HSE06 gives phosphorus impurity on the Si site at the C49 TiSi2(021)/Si(110) interface (1.19×10¹⁴ per cm²) (remark: the contact is strongly strained; an idealized interface; the same calculation in r2SCAN failed its lab check) an energy relative to the main interface site (in place of Si, in the interior of Si) of 1.16 eV, an energy relative to the main interface site (in place of Si, in the third atomic layer of Si) of 0.68 eV, an energy relative to the main interface site (in place of Si, in the fourth atomic layer of C49-TiSi2) of 0.00 eV and an energy relative to the main interface site (in place of Si, in the interior of C49-TiSi2) of 0.57 eV.
r2SCAN gives Te in place of Si at the interface of NiSi(100) on Si(111) (1.3×10¹⁴ per cm²) (remark: the contact is strongly strained; an idealized interface; this method failed its lab check) an energy relative to the main interface site (in place of Si, in the interior of Si) of 1.48 eV, an energy relative to the main interface site (in place of Si, in the sixth atomic layer of Si) of 1.28 eV, an energy relative to the main interface site (in place of Si, in the third atomic layer of Si) of 0.61 eV, an energy relative to the main interface site (in place of Si, in the second atomic layer of Si) of 0.36 eV, an energy relative to the main interface site (in place of Si, in the first atomic layer of Si) of 0.00 eV and an energy relative to the main interface site (in place of Si, in the interior of NiSi) of 1.29 eV.
r2SCAN predicts that La_Ti at the C54-TiSi2(010)/Si(001) interface (1.35×10¹⁴ per cm²) (remark: the contact is strongly strained; a lone dopant may differ; an idealized interface; this method failed its lab check) has an energy relative to the main interface site (in place of Si, in the interior of Si) of 3.70 eV, an energy relative to the main interface site (in place of Ti, in the interface) of 0.91 eV, an energy relative to the main interface site (in place of Ti, in the second atomic layer of C54-TiSi2) of 0.00 eV and an energy relative to the main interface site (in place of Ti, in the interior of C54-TiSi2) of 3.24 eV.
r2SCAN predicts that Sb substituting for Si at the Ti5Si3(0001)/Si(111) interface (1.95×10¹⁴ per cm²) (remark: the contact is strongly strained; a lone dopant may differ; an idealized interface; this method failed its lab check) has an energy relative to the main interface site (in place of Si, in the interior of Ti5Si3) of 0.42 eV.
HSE06 gives Ga in place of Ge at the interface of PdGe(001) on Ge(111) (1.2×10¹⁴ per cm²) (remark: an idealized interface; the same calculation in r2SCAN failed its lab check) an energy relative to the main interface site (in place of Ge, in the interior of Ge) of 0.98 eV, an energy relative to the main interface site (in place of Ge, in the third atomic layer of Ge) of 0.70 eV, an energy relative to the main interface site (in place of Ge, in the first atomic layer of PdGe) of 0.06 eV, an energy relative to the main interface site (in place of Ge, in the fourth atomic layer of PdGe) of 0.00 eV and an energy relative to the main interface site (in place of Ge, in the interior of PdGe) of 0.15 eV.
HSE06 gives Si in place of Ga at the interface of Pt(311) on GaN(10-10) (2.02×10¹⁴ per cm²) (remark: a lone dopant may differ; an idealized interface; the same calculation in r2SCAN failed its lab check on Si and Ge) an energy relative to the main interface site (in place of Ga, in the interior of GaN) of 2.00 eV, an energy relative to the main interface site (in place of Ga, in the third atomic layer of GaN) of 0.43 eV and an energy relative to the main interface site (in place of Ga, in the second atomic layer of GaN) of 0.00 eV.
r2SCAN predicts that P substituting for Ge at the PtGe2(100)/Ge(001) interface (1.55×10¹⁴ per cm²) (remark: the contact is strongly strained; a lone dopant may differ; an idealized interface; this method failed its lab check) has an energy relative to the main interface site (in place of Ge, in the interior of Ge) of 1.16 eV, an energy relative to the main interface site (in place of Ge, in the seventh atomic layer of Ge) of 0.92 eV, an energy relative to the main interface site (in place of Ge, in the third atomic layer of Ge) of 0.49 eV, an energy relative to the main interface site (in place of Ge, in the first atomic layer of Ge) of 0.14 eV, an energy relative to the main interface site (in place of Ge, in the first atomic layer of PtGe2) of 0.00 eV and an energy relative to the main interface site (in place of Ge, in the second atomic layer of PtGe2) of 0.08 eV.
r2SCAN gives Se in place of P at the interface of TiN(001) on InP(001) (1.43×10¹⁴ per cm²) (remark: a lone dopant may differ; an idealized interface; this method failed its lab check on Si and Ge) an energy relative to the main interface site (in place of P, in the interior of InP) of 1.31 eV, an energy relative to the main interface site (in place of P, in the seventh atomic layer of InP) of 1.16 eV, an energy relative to the main interface site (in place of P, in the third atomic layer of InP) of 0.84 eV and an energy relative to the main interface site (in place of P, in the first atomic layer of InP) of 0.00 eV.
HSE06 predicts that fluorine on an interstitial interface site of a TiSi(101) film on Si(001) (1.69×10¹⁴ per cm²) (remark: another sort of site lies lower; an idealized interface; the same calculation in r2SCAN failed its lab check) has an energy relative to the main interface site (as an interstitial, in the interior of Si) of 1.36 eV, an energy relative to the main interface site (as an interstitial, in the interface) of 0.00 eV and an energy relative to the main interface site (as an interstitial, in the interior of TiSi) of 2.12 eV.
r2SCAN predicts that As in place of Ge or Si at the interface of C49-TiSi2(010) on Si0.5Ge0.5(001) (1.62×10¹⁴ per cm²) (remark: an idealized interface; this method failed its lab check) has an energy relative to the main interface site (in place of Si, in the interior of Si0.5Ge0.5) of 1.62 eV, an energy relative to the main interface site (in place of Ge, in the interior of Si0.5Ge0.5) of 1.55 eV, an energy relative to the main interface site (in place of Ge, in the sixth atomic layer of Si0.5Ge0.5) of 1.42 eV, an energy relative to the main interface site (in place of Si, in the third atomic layer of Si0.5Ge0.5) of 1.10 eV, an energy relative to the main interface site (in place of Si, in the first atomic layer of Si0.5Ge0.5) of 0.59 eV and an energy relative to the main interface site (in place of Si, in the first atomic layer of C49-TiSi2) of 0.00 eV.
r2SCAN gives Ga in place of Si at the interface of ZrSi(001) on Si(111) (1.95×10¹⁴ per cm²) (remark: the contact is strongly strained; an idealized interface; this method failed its lab check) an energy relative to the main interface site (in place of Si, in the interior of Si) of 0.89 eV, an energy relative to the main interface site (in place of Si, in the sixth atomic layer of Si) of 0.83 eV, an energy relative to the main interface site (in place of Si, in the third atomic layer of Si) of 0.46 eV, an energy relative to the main interface site (in place of Si, in the second atomic layer of Si) of 0.00 eV, an energy relative to the main interface site (in place of Si, in the first atomic layer of Si) of 0.17 eV and an energy relative to the main interface site (in place of Si, in the interior of ZrSi) of 0.64 eV.
r2SCAN predicts that substitutional Y on the Co site at the CoSi2(001)/Si(001) interface (7-fold model) (1.69×10¹⁴ per cm²) (remark: another sort of site lies lower; the contact is strongly strained; a lone dopant may differ; an idealized interface; this method failed its lab check) has an energy relative to the main interface site (as an interstitial, in the interior of Si) of 4.89 eV, an energy relative to the main interface site (in place of Co, in the interface) of 0.00 eV, an energy relative to the main interface site (as an interstitial, in the interface) of -0.19 eV, an energy relative to the main interface site (in place of Co, in the first atomic layer of CoSi2) of 1.64 eV, an energy relative to the main interface site (in place of Co, in the interior of CoSi2) of 4.44 eV and an energy relative to the main interface site (in place of Si, in the interior of CoSi2) of 4.04 eV.
r2SCAN gives Ga_(Ge,Si) at the Ti5Si3(0001)/Si0.5Ge0.5(111) interface (1.88×10¹⁴ per cm²) (remark: another sort of site lies lower; the contact is strongly strained; an idealized interface; this method failed its lab check) an energy relative to the main interface site (in place of Ge, in the interior of Si0.5Ge0.5) of 0.82 eV, an energy relative to the main interface site (in place of Si, in the interior of Si0.5Ge0.5) of 0.77 eV, an energy relative to the main interface site (in place of Si, in the sixth atomic layer of Si0.5Ge0.5) of 0.69 eV, an energy relative to the main interface site (in place of Ge, in the third atomic layer of Si0.5Ge0.5) of 0.33 eV, an energy relative to the main interface site (in place of Si, in the second atomic layer of Si0.5Ge0.5) of 0.00 eV and an energy relative to the main interface site (in place of Ge, in the second atomic layer of Si0.5Ge0.5) of 0.13 eV.
r2SCAN gives gallium impurity on the Si site at the C49 TiSi2(131)/Si(111) interface (1.3×10¹⁴ per cm²) (remark: an idealized interface; this method failed its lab check) an energy relative to the main interface site (in place of Si, in the interior of Si) of 0.81 eV, an energy relative to the main interface site (in place of Si, in the sixth atomic layer of Si) of 0.77 eV, an energy relative to the main interface site (in place of Si, in the third atomic layer of Si) of 0.51 eV, an energy relative to the main interface site (in place of Si, in the first atomic layer of Si) of 0.17 eV, an energy relative to the main interface site (in place of Si, in the first atomic layer of C49-TiSi2) of 0.00 eV and an energy relative to the main interface site (in place of Si, in the interior of C49-TiSi2) of 0.09 eV.
HSE06 gives S_Si at the A-type CoSi2/Si(111) interface (1.95×10¹⁴ per cm²) (remark: a nearly equal site gives another shift; the contact is strongly strained; a lone dopant may differ; an idealized interface; the same calculation in r2SCAN failed its lab check) an energy relative to the main interface site (in place of Si, in the interior of Si) of 0.26 eV, an energy relative to the main interface site (in place of Si, in the third atomic layer of Si) of 0.30 eV, an energy relative to the main interface site (in place of Si, in the first atomic layer of Si) of 0.23 eV, an energy relative to the main interface site (in place of Si, in the first atomic layer of CoSi2) of 0.00 eV, an energy relative to the main interface site (in place of Co, in the second atomic layer of CoSi2) of -0.30 eV and an energy relative to the main interface site (in place of Si, in the interior of CoSi2) of 0.08 eV.
HSE06 gives C in place of Ge or Si at the interface of SiO2 on Si0.75Ge0.25(001) (1.66×10¹⁴ per cm²) (remark: energies inside the oxide are probably several eV too high; an idealized interface; this method failed its lab check) an energy relative to the main interface site (in place of Ge, in the interior of Si0.75Ge0.25) of 0.92 eV, an energy relative to the main interface site (in place of Si, in the second atomic layer of Si0.75Ge0.25) of 0.00 eV and an energy relative to the main interface site (in place of Si, in the interior of SiO2) of 5.76 eV.
r2SCAN gives Al substituting for Ga at the Pt(311)/GaN(10-10) interface (2.02×10¹⁴ per cm²) (remark: an idealized interface; this method failed its lab check on Si and Ge) an energy relative to the main interface site (in place of Ga, in the interior of GaN) of 0.07 eV, an energy relative to the main interface site (in place of Ga, in the sixth atomic layer of GaN) of 0.06 eV, an energy relative to the main interface site (in place of Ga, in the third atomic layer of GaN) of 0.05 eV, an energy relative to the main interface site (in place of Ga, in the second atomic layer of GaN) of 0.00 eV and an energy relative to the main interface site (in place of Ga, in the first atomic layer of GaN) of 0.30 eV.
r2SCAN gives CoSi2/Si(001) contact with the sevenfold interface structure and Sn dopant atoms on interfacial Si sites (1.69×10¹⁴ per cm²) (remark: the contact is strongly strained; a lone dopant may differ; an idealized interface; this method failed its lab check) an energy relative to the main interface site (in place of Si, in the second atomic layer of CoSi2) of 0.00 eV and an energy relative to the main interface site (in place of Si, in the interior of CoSi2) of 0.99 eV.
HSE06 predicts that Al- or In-site Mg at the In0.5Al0.5As-on-InP(001) interface (1.43×10¹⁴ per cm²) has an energy relative to the main interface site (in place of In, in the interior of InP) of 0.07 eV, an energy relative to the main interface site (in place of In, in the third atomic layer of InP) of 0.01 eV, an energy relative to the main interface site (in place of In, in the first atomic layer of InP) of 0.00 eV and an energy relative to the main interface site (in place of Al, in the interior of In0.5Al0.5As) of -0.02 eV.
r2SCAN predicts that substitutional La on the Ni site at the NiSi(001)/Si(001) interface (1.12×10¹⁴ per cm²) (remark: another sort of site lies lower; the contact is strongly strained; an idealized interface; this method failed its lab check) has an energy relative to the main interface site (in place of Si, in the interior of NiSi) of 3.75 eV.
r2SCAN gives an interfacial Be_Ge or Be_Si defect in the Si0.75Ge0.25/Si(001) heterostructure (1.69×10¹⁴ per cm²) (remark: the alloy is an ordered stand-in) an energy relative to the main interface site (in place of Si, in the second atomic layer of Si0.75Ge0.25) of 0.00 eV, an energy relative to the main interface site (in place of Ge, in the interior of Si0.75Ge0.25) of 0.03 eV and an energy relative to the main interface site (in place of Si, in the interior of Si0.75Ge0.25) of -0.05 eV.
HSE06 gives Al_Ga at the Pd(001)/GaAs(001) interface (1.56×10¹⁴ per cm²) (remark: an idealized interface; the same calculation in r2SCAN failed its lab check on Si and Ge) an energy relative to the main interface site (in place of Ga, in the interior of GaAs) of 0.22 eV, an energy relative to the main interface site (in place of Ga, in the third atomic layer of GaAs) of 0.22 eV and an energy relative to the main interface site (in place of Ga, in the first atomic layer of GaAs) of 0.00 eV.
r2SCAN predicts that Mn in place of Ga or In at the interface of In0.25Ga0.75As on GaAs(001) (1.56×10¹⁴ per cm²) has an energy relative to the main interface site (in place of Ga, in the interior of GaAs) of 0.24 eV, an energy relative to the main interface site (in place of Ga, in the seventh atomic layer of GaAs) of 0.24 eV, an energy relative to the main interface site (in place of Ga, in the third atomic layer of GaAs) of 0.22 eV, an energy relative to the main interface site (in place of Ga, in the first atomic layer of GaAs) of 0.18 eV, an energy relative to the main interface site (in place of In, in the second atomic layer of In0.25Ga0.75As) of 0.26 eV and an energy relative to the main interface site (in place of Ga, in the second atomic layer of In0.25Ga0.75As) of 0.00 eV.
r2SCAN predicts that P in place of Si at the interface of TiSi(111) on Si(001) (1.12×10¹⁴ per cm²) (remark: an idealized interface; this method failed its lab check) has an energy relative to the main interface site (in place of Si, in the fourth atomic layer of TiSi) of 0.26 eV and an energy relative to the main interface site (in place of Si, in the interior of TiSi) of 0.36 eV.